Calculated properties

Formula; Space group; System; Functional; Remark; Result
(110) face of bare tantalum; -; ordered monolayer of the alkyne C14H26 (R-C≡CH → RCC* + ½ H2, R = dodecyl), 4.35 molecules/nm², 1 per cell; rev-vdW-DF2; this kind of calculation missed its lab check; monolayer thickness (from the uncoated surface's top atom to the molecules', not counting H) 14.1 Å
CH₂CCHCCH* → CH₂CCHCC* + H* on the Sc/Si-terminated ScSi(010) surface (lattice constants c < a < b); -; -; optB88-vdW//rev-vdW-DF2; the same calculation in rev-vdW-DF2 missed its lab check; "activation barrier from the adsorbed reactant 1.48 eV; energy of the transition state relative to the gas-phase reactant -2.14 eV"
Cl/Mo₃Si(110) (adatom, Si-terminated surface, preadsorbed N(CH₃)₂ at 3.7 nm⁻²); -; surface cell area 1.35 nm²; rev-vdW-DF2; "the layer rearranges into a higher form than its reference, and a lower one may exist; the search may have missed a lower arrangement of the layer"; "net Bader charge on the adsorbate -0.63 e; work function change on adsorption 0.27 eV; highest harmonic wavenumber of the adsorbate 229 cm-1"
transition state 2 of the aqueous-phase Ga(OH)₂(H₂O)-PH₂ + H₃PO₄ reaction (Ga–P scission, cluster model of GaP); -; "1 further explicit water, etchant at 1 mol/L, a path on which the metal first binds the new group; at this point: 2 H transfers"; ωB97M-V/SMD//B3LYP-D4; -; "Ga-P Wiberg bond order (bond to the leaving group) 0.78; intrinsic atomic orbital charge on the central Ga 1.17 e; intrinsic atomic orbital charge on the leaving P 0.00 e"
hydroxylated m-HfO₂(-111) with 2.3 terminal OH, 2.3 bridging OH and 2.3 H₂O per nm²; -; "surface Hf atom (bonded to 6 O, and to N of the adsorbate; 1.8 Å below the adsorbate-free surface's top heavy atom) beside the adsorbed product of the step O-H* + Ta(NMe2)5 → O-Ta(NMe2)4* + HNMe2, at a coverage of 0.76/nm²"; r2SCAN ΔSCF on r2SCAN+rVV10 geometries; "its lab check passed, but had no case like this; its calibration, in a metal, may not carry over; the product may have lower forms; less sure for a transition metal in a compound"; core-level Hf 4f7/2 binding energy (from the vacuum level of the adsorbate-free surface, calibrated to one measured line) 21.02 eV
wurtzite AlN; P63mc; Li on Al's site next to Sc on Al's site, charge -2, atom: Sc with 5 N at 1.96 to 2.85 Å, part of the defect; PBEsol ΔSCF on r2SCAN geometries; such values missed their lab check, which had only other elements; core-level Sc 2p binding-energy shift (relative to Sc on Al's site at charge 0) -1.25 eV
P substituting for Ta in amorphous Ta₄N₅; -; averaged over sites; PBEsol on r2SCAN geometries; "not checked against measurements; a learned potential made the glass; only 1 site gave a value; sites were chosen for an easy hop of the host's atom"; "binding energy to a neighbouring Ta vacancy (positive if they attract) 0.02 eV; activation energy of the vacancy hop relative to Ta's own (barrier difference less binding) 0.25 eV"
SiF₄ on hydroxylated wz-ZnO(0001) with 5.6 nm⁻² bridging OH; -; associative (non-dissociative) adsorption at 0.92 nm⁻²; HSE06-D3//r2SCAN+rVV10; "not checked against measurements; the slab has an unscreened polarization field; a bond of the surface opens"; adsorption energy (negative if bound) -1.85 eV
amorphous mixed oxide of indium, gallium and zinc in the atomic proportions 1:3:6; -; "O atom (bonded to 2 Ga and 1 Zn; 3.48 Å from the defect) at interstitial H (charge -1; as a hydroxyl; nearest metals Zn at 2.3 Å, Zn at 2.4 Å, Ga at 2.6 Å, Zn at 2.6 Å and In at 3.0 Å)"; HSE06 on r2SCAN geometries; "such values missed their lab check; a learned potential made the glass; metals trap two of the electrons, and in HSE06 such forms are almost never as stable as charge +1; includes a lasting rearrangement of the glass; the sign means little, as η is near 1"; quadrupole coupling C_Q of ¹⁷O 4.24 MHz
hydroxylated hexagonal La₂O₃(0001) (10.0 OH/nm²); -; "C atom (in C5H7O2; bonded to H and 2 C) of reacted acetylacetone (enol) (split into C5H7O2 (on La) and H (on O)), at a coverage of 0.83/nm²"; HSE06 ΔSCF on r2SCAN+rVV10 geometries; "not checked against measurements; one of several forms of this termination; the surface is metastable, as it has a lower form; other products may be lower; a little less sure, as it converged slowly"; core-level C 1s binding-energy shift (relative to C bonded to H and 2 C in gaseous Hacac) -1.98 eV
thermal atomic layer deposition of nickel on Ni(111) from bis(cyclopentadienyl)nickel and then H₂O₂; -; doses: 10 Pa for 2 s then 100 Pa for 10 s, with 5 s purges; a mean-field microkinetic model on RPBE//rev-vdW-DF2 (worse than guessing on published processes); "this model missed its lab check; the model has no sink for the precursor's carbon, so any that stays limits growth; no growth of Ni; that may be false, as this functional puts deposition too far uphill"; "net Ni growth per cycle (100 °C) 0.00 atoms/nm²; net Ni growth per cycle (200 °C) 0.00 atoms/nm²; net Ni growth per cycle (300 °C) 0.00 atoms/nm²; net Ni growth per cycle (400 °C) 0.00 atoms/nm²"
amorphous In-Ga-Zn oxide (In:Ga:Zn = 4:1:1); -; 102 O atoms, defect-free, quenched sample 5; DFT-r2SCAN; "not checked against measurements; a learned potential made the glass"; "mean initial-state O 1s binding-energy shift (of the 17 bonded to 4 In, relative to the mean of all) 0.07 eV; mean initial-state O 1s binding-energy shift (of the 4 bonded to 1 In, 1 Ga and 1 Zn, relative to the mean of all) -0.14 eV"
Pd₂Si; P-62m; Au diffusion by exchange with a vacancy, Pd sublattice, paired with V_Pd, rich limits at the elemental references or the onset of spontaneous vacancy formation, other compounds not considered; optB86b-vdW on r2SCAN geometries; "the same calculation in r2SCAN missed its lab check; diffusion in real samples may be far faster"; "activation energy of diffusion with equilibrium vacancies (Pd-rich) 2.61 eV; activation energy of diffusion with equilibrium vacancies (Si-rich) 1.60 eV"
AlRh; Pm-3m; bound He–vacancy pair, with the vacancy on the Rh site,; DFT-r2SCAN; not checked against measurements; "log10 of the vacancies per host atom needed to trap half of the He (100 °C) -53.2; log10 of the vacancies per host atom needed to trap half of the He (400 °C) -29.1; log10 of the vacancies per host atom needed to trap half of the He (800 °C) -18.0"
baddeleyite (ZrO₂); -; (Nb_{Zr}–Si_{Zr}) defect complex, charge -1, spin 1, about C1 symmetry, nucleus: Zr with 7 O at 2.07 to 2.26 Å, 3.45 Å from the atom with the most spin; DD-PBE0 on HSE06 geometries; not checked against measurements; quadrupole coupling eQVzz/h of ⁹¹Zr -19.4 MHz
reaction Al(C2H5)(dmap)* → Al(C2H5)* + dmap* on Al/Cu-terminated θ-CuAl2(101); -; dmap: 1-dimethylamino-2-propoxide; harmonic transition-state theory on optB88-vdW//rev-vdW-DF2; the same calculation in rev-vdW-DF2 missed its lab check on barriers; "log10 of the forward rate constant in s⁻¹ (200 °C) -1.5; log10 of the forward rate constant in s⁻¹ (300 °C) 1.2; log10 of the forward rate constant in s⁻¹ (400 °C) 3.1; log10 of the backward rate constant in s⁻¹ (300 °C, per site at unit coverages) 4.9"
alpha-cristobalite SiO₂ (101) surface carrying 4.9 × 10¹⁴ single silanols/cm²; -; band of the symmetric C-H stretch of CH3 bonded to C (one mode per cell) at the reacting site after the step O-H* + Hf(MeCp)2Me(OMe) → O-Hf(MeCp)Me(OMe)* + MeCpH, cell area 1.6 nm²; rev-vdW-DF2; "not checked against measurements; the product may have lower forms"; infrared intensity (per cell, field normal to the surface) 18 km/mol
diamond(111), with one H on each top C atom, after replacing 13.7 H per nm² by F; -; 0.88 nm² surface cell; r2SCAN+rVV10; -; "mean Bader charge before the modification (surface C bonded to 1 F of the added atoms) 0.02 e; mean Bader charge after the modification (surface C bonded to 1 F of the added atoms) 0.60 e; mean length of the intact back bonds to C before the modification (surface C bonded to 1 F of the added atoms) 1.532 Å; mean length of the intact back bonds to C after the modification (surface C bonded to 1 F of the added atoms) 1.535 Å"
Ga₂O₃ in the amorphous state; -; "O atom (bonded to 3 Ga; 3.84 Å from the defect) at interstitial H (charge -1; as a hydroxyl; nearest metals Ga at 2.4 Å, Ga at 2.5 Å, Ga at 2.7 Å, Ga at 3.3 Å and Ga at 3.3 Å)"; HSE06 on r2SCAN geometries; "such values missed their lab check; a learned potential made the glass; metals trap two of the electrons; includes a lasting rearrangement of the glass"; quadrupole coupling C_Q of ¹⁷O 6.93 MHz
cluster of 2 Fe atoms on the bare InP(110) surface; -; most stable structure found, including reactions with the surface; r2SCAN+rVV10; "an atom lies within the surface; the lowest form lies wholly beneath the top layer; it reacts with the surface, and a lower structure may well be missing"; "shortest Fe-Fe distance within the cluster 2.47 Å; shortest distance to a surface P atom 2.35 Å; net Bader charge on the cluster 0.98 e; net Hirshfeld spin moment on the cluster 5.5 μB; adhesion energy against the free cluster frozen in this shape (positive if bound) 5.84 eV"
Si-Ce co-doped Pbcn HfO₂ (3.12 cat.% Si, 3.12 cat.% Ce); -; 0 GPa, Hf₃₀SiCeO₆₄ quasirandom supercell, single configuration; DFT-PBEsol; not checked against measurements; "shortest edge of the pseudocubic cell 4.909 Å; middle edge of the pseudocubic cell 5.180 Å; longest edge of the pseudocubic cell 5.678 Å"
NiSi₂; Fm-3m; point defect Inᵢ; DFT-r2SCAN; "not checked against measurements; it pushes an atom of Si off its site"; solution energy (against bulk In) 5.32 eV
Ge(100)-(2×1):Br with one Br per dimer atom; -; etch step (*Ge)2(*GeBr)GeBr + H2O(g) → (*Ge)2GeBr(OH) + *GeHBr (H2O breaking the Ge-Ge dimer bond), 1.28 nm² surface cell; transition-state theory on RPBE//r2SCAN+rVV10; r2SCAN+rVV10 missed its lab check on barriers; "log10 of the rate of crossing the barrier in s⁻¹ (from the gas at 1 Torr, per free site, 25 °C) -33.7; log10 of the rate of crossing the barrier in s⁻¹ (from the gas at 1 Torr, per free site, 250 °C) -18.4; log10 of the rate of crossing the barrier in s⁻¹ (from the gas at 1 Torr, per free site, 600 °C) -10.1"
gaseous Hf((CH3)3CNH)(N(CH3)2)3; -; -; ωB97X-D3(BJ); -; dipole moment 0.17 D
Ruddlesden-Popper phase Sr₅Ti₄O₁₃ with 2 Zr substituted for Ti in a cell of 2 formula units; -; lowest arrangement found, stress-free, space group Cc, the ideal Ruddlesden-Popper cell's axes a ≤ b, single domain at 0 K and fixed strain; r2SCAN+rVV10 with PBEsol's Born charges and ε∞; "this method missed its lab check; seems to include a switch that may be irreversible; the cell is polar, so this may be a frozen ferroelectric's response"; "permittivity between fields of ±1 MV/cm (along b) 169; polarization induced by 1 MV/cm (along b, in the stiffer sense) 10.86 μC/cm²; energy density stored at 1 MV/cm (along b, in the stiffer sense) 3.96 J/cm³; polarization induced by 1 MV/cm (along b, in the softer sense) 18.91 μC/cm²; energy density stored at 1 MV/cm (along b, in the softer sense) 3.99 J/cm³"
Aurivillius-phase Ta₂Bi₂SrO₉; Cmc2₁; point defect Mn_{Sr}, optimal growth conditions for doping, Mn at -2.02 eV and Sr at -5.01 eV on a chemical-potential scale where the pure elements are 0; r2SCAN with HSE06 band edges; "a lower state may be missing; not checked against measurements"; formation energy with Fermi level at valence band top (charge +5) -3.03 eV
Hf on Si's site near the interface of HfO2 on Si(001); -; 2.7 Å into the Si from interface 2, the lower (001) face of Si against HfO2, at a site bonded to 4 Si; DFT-HSE06; "one site in one model; its depth differs with its charge"; "net spin moment (charge state +2) 0.00 μB; length of the Hf atom's shortest bond, to Si (charge state +2) 2.581 Å; intrinsic atomic orbital (IAO) charge of the Hf atom (charge state +2) 0.61 e"
SiO₂ on fully strained Si₀.₇₅Ge₀.₂₅(001) (a∥ = a_Si); -; Si dangling bond (backed by two Si and one Ge, a model of the Pb1 centre) near the interface, 1.0 Å into the Si0.75Ge0.25 from interface 1, total charge 0, reaction: Si-Cl + H2O → Si-OH + HCl; RPBE; "one path at one site in one model; an end point may not be fully relaxed; not checked against measurements"; "forward barrier 1.42 eV; reverse barrier 0.71 eV; reaction energy (final less initial state) 0.71 eV"
Si(100)-(2×1), with one F on each dimer atom; -; "etch step (*Si)2SiF2 + Cl2(g) → (*Si)SiClF2 + *SiCl (Cl2 breaking the Si-Si back bond; once the site has reacted with 1 F2), 1.18 nm² cell"; RPBE//r2SCAN+rVV10; not checked against measurements; "adsorption energy before reaction (negative if bound) 0.17 eV; reaction energy (from the separated reactants to the product, at the best site found) -1.57 eV"
AlH(CH₃)₂* → AlH(CH₃)* + CH₃* on iPr-amd-precovered (1.2 nm⁻²) Al/Ni-terminated NiAl(110); -; 1.64 nm² cell, iPr-amd: N,N'-diisopropylacetamidinate; rev-vdW-DF2; this method puts whole depositions too far uphill; reaction energy (each species adsorbed separately) 0.24 eV
interstitial H in a non-crystalline In-Ga-Zn mixed oxide (In:Ga:Zn = 2:2:1 by moles of metal); -; 168-atom cell, configuration 8; DD-PBE0 + transition-state theory with r2SCAN prefactors; "a learned potential made the glass; the activation energy is too high, to judge by measurements"; "log10 of the defect's diffusivity in cm²/s (charge +1, at 100 °C) -15.3; log10 of the defect's diffusivity in cm²/s (charge +1, at 200 °C) -12.4; log10 of the defect's diffusivity in cm²/s (charge +1, at 300 °C) -10.5; log10 of the defect's diffusivity in cm²/s (charge +1, at 400 °C) -9.2"
F-covered GaAs(110) at a coverage of 3.0 F atoms/nm², starting from the clean surface; -; removal of one surface atom as GaF3(g), 1.35 nm² surface cell; HSE06//r2SCAN+rVV10; "not checked against measurements; a rebuilt layer, which a real surface needn't reach; an upper bound"; removal energy (at the easiest site found, with any ligands taken from the surface) 4.47 eV